First-principles data

Co3Ni2Ag (P-6m2) was studied in BEEF-vdW, where its density of states within about 0.2 eV of the Fermi level equals 1.056 states/eV per atom, its spin polarisation near the Fermi level equals -71.68 % and its largest spin moment on one atom equals 1.714 μB.

The (010) surface of CaAuIn2 (Cmcm) (10.8 Å film) was studied in HISS+SOC (remark: doubtful), where its density of states within about 0.2 eV of the Fermi level equals 0.317 states/eV per atom.

Within DFT (r2SCAN), a MoNi2(10-11) slab (No. 191) (film 10.2 angstroms in thickness) is found to have a density of states within about 0.2 eV of the Fermi level of 0.945 states/eV per atom.

a Ba2Rh2Zn(11-20) slab (No. 166) (film 4.4 angstroms in thickness) was studied in DFT (r2SCAN), where its density of states within about 0.2 eV of the Fermi level equals 0.393 states/eV per atom.

Within DFT-PBEsol, a Cr2Al(10-10) slab (No. 164) (film 7.0 angstroms in thickness) is found to have a density of states within about 0.2 eV of the Fermi level of 1.026 states/eV per atom.

The (100) surface of MoPd7 (I4/mmm) (9.7 Å film) was studied in vdW-DF3-opt2, where its density of states within about 0.2 eV of the Fermi level equals 1.062 states/eV per atom.

an Y3Co2Sn3(010) slab (No. 12) (film 6.5 angstroms in thickness) was studied in AM05, where its density of states within about 0.2 eV of the Fermi level equals 0.983 states/eV per atom.

Within DFT-PBEsol, a La3Cu(100) slab (No. 44) (film 9.0 angstroms in thickness) is found to have a density of states within about 0.2 eV of the Fermi level of 1.293 states/eV per atom.

a PtAg3(100) slab (No. 139) (film 8.1 angstroms in thickness) was studied in WC, where its density of states within about 0.2 eV of the Fermi level equals 0.303 states/eV per atom.

a Ta4Co5(100) slab (No. 139) (film 16.0 angstroms in thickness) was studied in DFT-PBEsol, where its density of states within about 0.2 eV of the Fermi level equals 0.946 states/eV per atom.

Within hybrid DFT (HSE06), a (010) film of Zr3Pt3ZnAl2 (about 12 Å thick ({10-10} on the underlying hexagonal axes), with Cu for the outermost Pt) is found to have a density of states within about 0.2 eV of the Fermi level of 0.475 states/eV per atom.

Within DFT (LDA), a thin (001)-oriented layer of CaCo4Sn6 (ca. 9 Å thick, in the ordered crystal's own setting, outermost Sn sites occupied by Pb) is found to have a density of states within about 0.2 eV of the Fermi level of 0.570 states/eV per atom.

Within hybrid DFT (HSE06), a BaIr(11-20) slab (No. 194) (film 10.5 angstroms in thickness) (remark: doubtful) is found to have a density of states within about 0.2 eV of the Fermi level of 0.407 states/eV per atom.

Within rev-vdW-DF2, MgPt2Ga (No. 194) is found to have a density of states within about 0.2 eV of the Fermi level of 0.347 states/eV per atom.

A thin (110)-oriented layer of IrRh4 (parent-cubic {210} orientation, with a thickness of about 8 Å) was studied in hybrid DFT (HSE06), where its density of states within about 0.2 eV of the Fermi level equals 0.994 states/eV per atom.

The (100) surface of Fe4Pd4Ni5 (I4/m) (14.0 Å film) was studied in DFT (r2SCAN), where its density of states within about 0.2 eV of the Fermi level equals 0.667 states/eV per atom, its spin polarisation near the Fermi level equals -62.10 % and its largest spin moment on one atom equals 3.334 μB.